First-principles data

DFT (PBEsol) predicts that WRuO4 (Cmmm) (remark: doubtful: it includes the strain energy of another functional's geometry) has a formation energy from the elements of -1.58 eV/atom.
DFT-LDA predicts that In5P3As2 (Cm) (remark: doubtful: it includes the strain energy of another functional's geometry) has a formation energy from the elements of -0.21 eV/atom.